First-principles data

[r²SCAN+U] CrO(PO4) (Pnma, no. 62): root-mean-square displacement of oxygen atoms along a at 298 K = 0.120 Å, RMS atomic displacement (O, b axis, 298 K) = 0.107 Å, 298 K rms displacement ⟨u_c²⟩^(1/2) of oxygen atoms = 0.107 Å
[r²SCAN+rVV10] ordered Mg0.5Zn0.5SnAs2 (I-4, no. 82): average linear CTE at 100 K = 1.7 10⁻⁶/K, average linear CTE at 200 K = 4.4 10⁻⁶/K, average linear CTE at 300 K = 5.2 10⁻⁶/K, average linear CTE at 400 K = 5.5 10⁻⁶/K, average linear CTE at 500 K = 5.6 10⁻⁶/K, average linear CTE at 700 K = 5.8 10⁻⁶/K